| Formula | Case | Method | Remark | Result |
|---|---|---|---|---|
| the aqueous cleavage of the Si-N bond of Si(NH2)2F-NHSiH3 (a cluster model of silicon nitride) by water (helped by ethylenediamine) | 3 further explicit waters, etchant at 1 mol/L, an alternative to the lowest path found, associative path | ωB97M-V/SMD//B3LYP-D4 | this method missed its lab check; ωB97M-V's Si-N barriers are far below those from measured etch rates | Gibbs free energy barrier at 25 °C (largest rise from the reactants or any preceding minimum) 59.2 kJ mol⁻¹ |
| aqueous cleavage of the Si-Si bond of SiH2-SiH2 in the ring SiH2(SiH2)3 (a cluster model of amorphous silicon) by water | 3 additional explicit water molecules, pure water, direct pathway without an adduct | LC-ωPBE-D3(BJ)/SMD//B3LYP-D4 | this method missed its lab check | Gibbs free energy barrier at 25 °C (largest rise from the reactants or any preceding minimum) 105.7 kJ mol⁻¹; log₁₀(k$_{TST}$/s⁻¹) per bond (pure H₂O, 25 °C) -5.7 |
| NH$_{3}$-facilitated reaction of water with Si(SiH$_{3}$)F$_{2}$-SiH$_{3}$ (a silicon cluster model) that breaks the Si–Si bond in aqueous solution | 3 additional explicit H₂O, etchant at 1 mol L⁻¹, associative reaction path | ωB97M-V/SMD//B3LYP-D4 | this method missed its lab check | Gibbs free energy barrier at 25 °C (largest rise from the reactants or any preceding minimum) 45.5 kJ mol⁻¹; log10 of the per-bond transition state theory rate in s⁻¹ at 25 °C in 1 M etchant 4.8 |
| the aqueous cleavage of the Ge-Si bond of Ge(SiH3)(OH)2-SiH3 (a cluster model of SiGe) by H2F3⁻ | 3 further explicit waters, etchant at 1 mol/L, direct path with no adduct | r²SCAN-D4/SMD//B3LYP-D4 | this method missed its lab check; ωB97M-V's barriers for Ge and SiGe are far above those from measured etch rates | Gibbs free energy barrier at 25 °C (largest rise from the reactants or any preceding minimum) 126.6 kJ mol⁻¹; log10 of the per-bond transition state theory rate in s⁻¹ at 25 °C in 1 M etchant -9.4 |
| Ge-Ge scission by HF$_{2}$⁻(aq) (Ge model cluster: Ge(GeH$_{3}$)F$_{2}$-GeH$_{3}$) | 3 additional explicit H₂O, etchant at 1 mol L⁻¹, associative reaction path | r²SCAN-D4/SMD//B3LYP-D4 | this method missed its lab check; the vibrations don't confirm a saddle; B3LYP-D4 and ωB97M-V disagree, so the saddle may be misplaced; ωB97M-V's barriers for Ge and SiGe are far above those from measured etch rates | Gibbs free energy barrier at 25 °C (largest rise from the reactants or any preceding minimum) 125.6 kJ mol⁻¹; log10 of the per-bond transition state theory rate in s⁻¹ at 25 °C in 1 M etchant -9.2 |
| aqueous Si-N bond-breaking etch reaction between two HF molecules and the Si(NHSiH$_{3}$)$_{2}$F-NHSiH$_{3}$ cluster model of SiN_x | 1 M pre-complexed etchant, +3 explicit H2O, associative route, alternative to the lowest route found | ωB97M-V/SMD//B3LYP-D4 | this method missed its lab check; ωB97M-V's Si-N barriers are far below those from measured etch rates | Gibbs free energy barrier at 25 °C (largest rise from the reactants or any preceding minimum) 47.5 kJ mol⁻¹ |
| aqueous Al-O scission with HF as the etching species (AlF$_{2}$(H$_{2}$O)-OAl(OH)$_{2}$(H$_{2}$O) cluster for Al$_{2}$O$_{3}$) | 3 additional explicit H₂O, etchant at 1 mol L⁻¹, path starting with binding of the new group at the metal center | ωB97M-V/SMD//B3LYP-D4 | this method missed its lab check; the metal has fewer neighbors than in many solids, so may react far more easily than its film; the metal may hold too few waters; ωB97M-V's barriers on metals are below measured ones; forms with a further bridge, which can be much lower, were left out | Gibbs free energy barrier at 25 °C (largest rise from the reactants or any preceding minimum) 26.6 kJ mol⁻¹; log10 of the per-bond transition state theory rate in s⁻¹ at 25 °C in 1 M etchant 8.1 |
| aqueous cleavage of the Si-O bond of SiF2-O in the ring SiF2O(SiH2O)3 (a cluster model of SiO2) by acid hydrolysis with H3O⁺ | 3 additional explicit H₂O, etchant at 1 mol L⁻¹, associative reaction path | ωB97M-V/SMD//B3LYP-D4 | this method missed its lab check; probably too high, as the hydronium must stay beside the bond | Gibbs free energy barrier at 25 °C (largest rise from the reactants or any preceding minimum) 80.3 kJ mol⁻¹; log10 of the per-bond transition state theory rate in s⁻¹ at 25 °C in 1 M etchant -1.3; log_10 of the per-bond second-order Eyring rate constant (M⁻¹ s⁻¹) at 25 °C in the dilute limit -1.3 |
| aqueous Si-Ge scission with HCl as the etching species (Si(GeH$_{3}$)(OH)$_{2}$-GeH$_{3}$ cluster for SiGe) | 3 extra explicit H2O, [preassociated etchant] = 1 M, direct route, no adduct | r²SCAN-D4/SMD//B3LYP-D4 | this method missed its lab check; ωB97M-V's barriers for Ge and SiGe are far above those from measured etch rates | Gibbs free energy barrier at 25 °C (largest rise from the reactants or any preceding minimum) 96.8 kJ mol⁻¹; log10 of the per-bond transition state theory rate in s⁻¹ at 25 °C with 1 M preformed etchant complex -4.2 |
| aqueous cleavage of the Si-O bond of Si(OH)-O at a corner of the cage Si4O6, whose other corners bear H (a cluster model of SiO2) by HF2⁻ | 3 additional explicit H₂O, etchant at 1 mol L⁻¹, associative reaction path | r²SCAN-D4/SMD//B3LYP-D4 | this method missed its lab check | Gibbs free energy barrier at 25 °C (largest rise from the reactants or any preceding minimum) 26.3 kJ mol⁻¹; log10 of the per-bond transition state theory rate in s⁻¹ at 25 °C in 1 M etchant 8.2 |
| the aqueous cleavage of the Si-Si bond of Si(SiH3)(OH)F-SiH3 (a cluster model of silicon) by OH⁻ | 3 further explicit waters, etchant at 1 mol/L, associative path | r²SCAN-D4/SMD//B3LYP-D4 | this method missed its lab check | Gibbs free energy barrier at 25 °C (largest rise from the reactants or any preceding minimum) 38.8 kJ mol⁻¹; log10 of the per-bond transition state theory rate in s⁻¹ at 25 °C in 1 M etchant 6.0 |
| aqueous cleavage of the Si-O bond of SiH-O at a corner of the cage Si4O6, whose other corners bear H (a cluster model of hydrogen silsesquioxane) by acid hydrolysis with H3O⁺ | 3 additional explicit H₂O, etchant at 1 mol L⁻¹, associative reaction path | LC-ωPBE-D3(BJ)/SMD//B3LYP-D4 | this method missed its lab check; probably too high, as the hydronium must stay beside the bond | Gibbs free energy barrier at 25 °C (largest rise from the reactants or any preceding minimum) 65.4 kJ mol⁻¹; log10 of the per-bond transition state theory rate in s⁻¹ at 25 °C in 1 M etchant 1.3 |
| the aqueous cleavage of the Ga-N bond of Ga(OH)2(H2O)-NHGa(OH)2(H2O) (a cluster model of GaN) by NH2OH (by its O) | 3 further explicit waters, etchant at 1 mol/L, a path on which the metal first binds the new group | ωB97M-V/SMD//B3LYP-D4 | this method missed its lab check; the metal has fewer neighbors than in many solids, so may react far more easily than its film; the metal may hold too few waters; ωB97M-V's barriers on metals are below measured ones; forms with a further bridge, which can be much lower, were left out | Gibbs free energy barrier at 25 °C (largest rise from the reactants or any preceding minimum) 57.7 kJ mol⁻¹; log10 of the per-bond transition state theory rate in s⁻¹ at 25 °C in 1 M etchant 2.7 |
| the aqueous oxidation of the Si-Si bond of SiH3-SiH3 (a cluster model of silicon) by H2O2 with F⁻ | 3 further explicit waters, etchant at 1 mol/L, its parts already together, an alternative to the lowest path found, multistep oxidation | DLPNO-CCSD(T)/CBS//B3LYP-D4 plus ωB97M-V/SMD solvation | this method missed its lab check | Gibbs free energy barrier at 25 °C (largest rise from the reactants or any preceding minimum) 99.4 kJ mol⁻¹ |
| aqueous reaction in which HF breaks the Sn-O bond of the Sn(OH)$_{3}$-OSn(OH)$_{2}$CH$_{3}$ cluster (a model for a tin-oxo metal oxide resist) | 3 additional explicit H₂O, etchant at 1 mol L⁻¹, path starting with binding of the new group at the metal center | LC-ωPBE-D3(BJ)/SMD//B3LYP-D4 | this method missed its lab check; rough, as its top isn't a saddle; the metal has fewer neighbors than in many solids, so may react far more easily than its film; the metal may hold too few waters; ωB97M-V's barriers on metals are below measured ones; forms with a further bridge, which can be much lower, were left out | Gibbs free energy barrier at 25 °C (largest rise from the reactants or any preceding minimum) 36.9 kJ mol⁻¹; log10 of the per-bond transition state theory rate in s⁻¹ at 25 °C in 1 M etchant 6.3 |
| the aqueous oxidation of the Si-H bond of SiH2(SiH3)-H (a cluster model of silicon) by H2O2 | 3 further explicit waters, etchant at 1 mol/L, one-step oxidation | ωB97M-V/SMD//B3LYP-D4 | this method missed its lab check | Gibbs free energy barrier at 25 °C (largest rise from the reactants or any preceding minimum) 145.2 kJ mol⁻¹; log10 of the per-bond transition state theory rate in s⁻¹ at 25 °C in 1 M etchant -12.6; log_10 of the per-bond second-order Eyring rate constant (M⁻¹ s⁻¹) at 25 °C in the dilute limit -12.6 |